Simulation summary

* unsupported 5-cation-layer Hf₀.₅Zr₀.₅O₂ (1̄11) slab cleaved from the monoclinic P21/c phase, alternating Hf and Zr planes, 1 H₂O adsorbed per 44 Å² cell on each surface: r2SCAN+rVV10 (remark: not checked against measurements; sensitive to the arrangement of H; the k-mesh can miss a band edge) E_vac − E_VBM at the surface with the higher E_vac 6.99 eV, ionisation energy on the lower-vacuum-level side 6.43 eV, depth of the conduction band minimum below the higher of the two surface vacuum levels 2.66 eV, electron affinity (EA) on the lower-vacuum-level side 2.09 eV, theoretical bandgap energy (counting any surface states) 4.33 eV
* unsupported 5-cation-layer HfO₂ (110) slab cleaved from the monoclinic P21/c phase, no adsorbates: one-shot HSE06 on r2SCAN+rVV10 orbitals and geometries (remark: not checked against measurements; the k-mesh can miss a band edge) E_vac − E_VBM at the surface with the higher E_vac 6.43 eV, ionisation energy on the lower-vacuum-level side 6.39 eV, depth of the conduction band minimum below the higher of the two surface vacuum levels 1.56 eV, electron affinity (EA) on the lower-vacuum-level side 1.52 eV, theoretical bandgap energy (counting any surface states) 4.88 eV
* freestanding ZrO₂ membrane with (011) faces and 8 cation layers, derived from the polar oIII polymorph (Pca2_1), biaxially strained by +1.5%, positive and negative faces capped with OH⁻ and H⁺ respectively, 1 of each per 39 Å² cell, polar axis [001]: one-shot HSE06 on r2SCAN+rVV10 orbitals and geometries (remark: not checked against measurements; sensitive to the arrangement of H; the k-mesh can miss a band edge) ionisation energy E_I on the P+ side 7.71 eV, IP on the negative side of the polarization 6.32 eV, electron affinity (EA) on the face with positive polarisation charge 2.86 eV, EA (negative polar face) 1.47 eV, theoretical bandgap energy (counting any surface states) 4.84 eV
* free-standing GeO₂ in the rutile structure (P42/mnm, (110) slab, thickness = 4 cation layers), uncapped, biaxial strain: +2%: r2SCAN+rVV10 (remark: the same calculation in HSE06 missed its lab check; the k-mesh can miss a band edge) bulk-referenced ionization potential (average of the two surfaces) 8.34 eV